Computed values

Crystal & Symmetry & Case & Theory & Calculated min. direct gap [eV] \\
\hline
InGa2AlO6 & Cm & +0.75% biaxial strain in the (010) plane & PBEsol & 1.873 \\
ordered Sc₂S₁.₅Se₁.₅ & - & atomically thin sheet & PBE & 1.570 \\